First-principles data

H/Si0.5Ge0.5(100)-(2×1) at a coverage of one H on each dimer atom, etch step (*GeH)(*Si)2SiH + Cl2(g) → (*Si)2SiHCl + *GeHCl (Cl2 breaking the Si-Ge dimer bond), Si site with initial bond lengths Si–H 1.49 Å, Si–Si 2.35 and 2.36 Å, Si–Ge 2.46 Å, cleavage of the 2.46 Å bond, 1.22 nm² surface cell by r2SCAN+rVV10 (remark: one random arrangement of the alloy; the molecule's second half may instead land elsewhere or escape) => ZPE correction to the reaction energy (separated reactants → product) 0.05 eV
a-GeSe2, reaction Se-Se + HBr → Se-Br + H-Se of one molecule with one Se-Se bond, representative site, Se–Se bond 2.34 Å, attacked Se bound to 1 Se and 1 Ge, leaving Se bound to 1 Se and 1 Ge at 102° to the bond by r2SCAN+rVV10 (remark: a learned potential made the glass; the attacked bond doesn't fully break) => change in zero-point energy on reaction (from the free molecule and the empty glass) 0.05 eV
clean Ni(100), etch step CCl4(g) → CCl (on 4 Ni) + 3 Cl (each on 4 Ni) (CCl4 breaking its C-Cl bond), 0.96 nm² supercell by r2SCAN+rVV10 => zero-point energy correction to the reaction energy, from separated reactants to product -0.03 eV
a-Ga2O3, reaction Ga-O + HBr → Ga-Br + H-O of one molecule with one Ga-O bond, single typical site: bond length 2.01 Å, Ga under attack with 6 O neighbors, departing O with 3 Ga neighbors and angles to the bond of 107° and 131° by r2SCAN+rVV10 (remark: a learned potential made the glass; other bonds change too; the molecule falls apart with no barrier) => change in zero-point energy on reaction (from the free molecule and the empty glass) 0.18 eV